{"formula": "CuSr2", "sg": "Pnma", "xc": "MACE-MPA-0 (machine-learned potential)", "shear modulus (Hill average) [GPa]": 10.85, "Young's modulus (Hill average) [GPa]": 26.43, "Poisson's ratio (Hill average)": 0.218, "longitudinal speed of sound in a polycrystal [km/s]": 2.979, "transverse speed of sound in a polycrystal [km/s]": 1.788, "elastic Debye temperature [K]": 173.7}
{"formula": "B3CNb8", "sg": "C2/m", "xc": "r²SCAN", "density of states within about 0.4 eV of the Fermi level [states/eV per atom]": 0.655, "energy of mixing from Nb2C and Nb2B in the Pnnm structure [meV/atom]": -3.256}
{"formula": "Ge2RuZr2(100) surface", "sg": "P4/mbm", "case": "6.4 Å slab", "xc": "r²SCAN", "work function [eV]": 4.0}
{"formula": "PtTa", "sg": "Pmma", "xc": "r²SCAN", "volume [Å³ per atom]": 16}
{"formula": "ordered W0.4Mo0.6S0.4Se1.6", "case": "Ta at the W position (Ta_W) (next to 6 Se) in a sheet, x_Ta = 25%", "xc": "r²SCAN", "height between the outermost atoms [Å]": 3.527, "mean distance from the doped site to its 6 nearest neighbours [Å]": 2.568, "change in area per atom [%]": 1.026}
{"formula": "BBrMg2N2(010) surface", "sg": "C2/c", "case": "9.9 Å slab", "xc": "HSE12s", "remark": "doubtful: it includes the strain energy of another functional's geometry", "surface energy [J/m²]": 0.8}
{"formula": "Bi8La4Ni3", "sg": "P-4m2", "case": "Sn at the Bi position (Sn_Bi) (site 2 of 4), 1 of 16 replaced", "xc": "GAM", "density of states within about 0.4 eV of the Fermi level [states/eV per atom]": 0.788}
{"formula": "Ba2Bi2In3(100) surface", "sg": "C2/m", "case": "11.5 Å slab", "xc": "GGA-PBEsol", "mean distance to the nearest neighbour [Å]": 3.167, "distance between the film's outermost nuclei [Å]": 9.575, "shortest distance between two atoms [Å]": 2.952}
{"formula": "CuMnO2", "sg": "I4122", "xc": "GGA-PBEsol", "energy of formation [eV per atom]": -1.0}
{"formula": "shcherbinaite (vanadium pentoxide)", "case": "P at the vanadium position (P_V), 1 of 8 replaced", "xc": "r²SCAN", "lattice constant a [Å]": 3.395, "lattice constant b [Å]": 11.89, "lattice constant c [Å]": 4.287, "mean distance from the doped site to its 5 nearest neighbours [Å]": 1.801, "change in volume per atom [%]": -2.991}
{"formula": "AgCs3K2Sb2", "sg": "R-3m", "case": "Cd at the Ag position (Cd_Ag), 1 of 4 replaced", "xc": "r²SCAN", "remark": "doubtful: the moment doesn't fit the electron count, so bands are partly filled on this k-mesh", "calculated widest gap near the Fermi level [eV]": 1.296, "calculated gap between filled and empty levels [eV]": 0.000}
{"formula": "PdRuSc2(110) surface", "sg": "P4/mmm", "case": "6.8 Å slab", "xc": "HSE", "density of states within about 0.2 eV of the Fermi level [states/eV per atom]": 0.470}
{"formula": "scheelite-type CaMoO4", "sg": "I41/a", "case": "Co substituting for Ca, 25% Co", "xc": "GGA-PBEsol", "net spin moment of the cell [μB]": 3, "largest spin moment on one atom [μB]": 2.476}
{"formula": "Zn2HgMgTe4", "sg": "#82", "case": "B substitutional on Zn (site 1 of 2), site fraction 1/8", "xc": "r²SCAN", "lattice constant a [Å]": 6.395, "lattice constant c [Å]": 12.07, "mean distance from the doped site to its 4 nearest neighbours [Å]": 2.320, "change in volume per atom [%]": -1.966}
{"formula": "ClF2Na(10-10) surface", "sg": "R-3m", "case": "5.4 Å slab", "xc": "LDA", "electron affinity [eV]": 5.0}
{"formula": "La3Ru2Zn9", "sg": "C2/m", "case": "Ca at the La position (Ca_La) (17-fold site), 1 of 6 replaced", "xc": "GGA-PBEsol", "substitution energy [eV]": 0.6}
{"formula": "AuBa2", "sg": "I4/mcm", "xc": "r2SCAN+rVV10", "calculated band gap [eV]": 0.0}
{"formula": "stannite CZTS", "case": "As at the Cu position (As_Cu), 1 of 10 replaced", "xc": "GGA-PBEsol", "substitution energy [eV]": 2.7}
{"formula": "Co3AuSn2", "sg": "P-3m1", "case": "(10-10) surface, 3.7 Å film", "xc": "LDA", "work function [eV]": 4.4}
{"formula": "AgLa2Rh4Sb3", "sg": "P-4m2", "case": "Ba at the La position (Ba_La), 1 of 8 replaced", "xc": "N12", "density of states within about 0.4 eV of the Fermi level [states/eV per atom]": 0.695}
{"formula": "MoTa3W2", "case": "thin film exposing the (100) face, roughly 8 angstroms thick, using the ordered phase's crystallographic axes", "xc": "r²SCAN", "work function [eV]": 3.9}
{"formula": "CoFeNiPt(11-20) surface", "sg": "R3m", "case": "7.8 Å slab", "xc": "vdW-DF-C09", "work function [eV]": 4.6}
{"formula": "B4CeNi", "sg": "I4/mmm", "xc": "TM", "density of states within about 0.4 eV of the Fermi level [states/eV per atom]": 0.841}
{"formula": "Si2Ta2W(101) surface", "sg": "P4/mbm", "case": "12.4 Å slab", "xc": "HSE", "remark": "doubtful: it includes the strain energy of another functional's geometry", "surface energy [J/m²]": 2.6}
{"formula": "Sr2Ag4SbAs3", "sg": "P-4m2", "xc": "OFR2", "density of states within about 0.4 eV of the Fermi level [states/eV per atom]": 0.249}
{"formula": "Cl6Fr2Ni(110) surface", "sg": "Fm-3m", "case": "14.5 Å slab", "xc": "HISS+SOC", "calculated smallest direct gap [eV]": 2.480}
{"formula": "NiPS", "sg": "Pca21", "xc": "r2SCAN+rVV10", "energy of formation [eV per atom]": -0.5}
{"formula": "AuBaSn(100) surface", "sg": "Imm2", "case": "9.9 Å slab", "xc": "r2SCAN+SOC", "density of states within about 0.2 eV of the Fermi level [states/eV per atom]": 0.310}
{"formula": "AlCaPt", "sg": "Pbcm", "case": "neutral antisite Pt on the Ca sublattice (Pt_Ca), 24 atoms per supercell", "xc": "optB88-vdW", "density of states within about 0.4 eV of the Fermi level [states/eV per atom]": 0.435}
{"formula": "Cu7Zn", "sg": "Fm-3m", "xc": "MS-PBEl", "density of states within about 0.4 eV of the Fermi level [states/eV per atom]": 0.288}
{"formula": "FePd14Ta", "sg": "P4/mmm", "xc": "GGA-PBEsol", "density of states within about 0.4 eV of the Fermi level [states/eV per atom]": 1.027, "spin polarisation near the Fermi level [%]": -10.05, "largest spin moment on one atom [μB]": 3.308}
{"formula": "AlCuNi(001) surface", "sg": "Cmcm", "case": "3.8 Å slab", "xc": "LDA", "remark": "doubtful: it includes the strain energy of another functional's geometry", "surface energy [J/m²]": 2.3}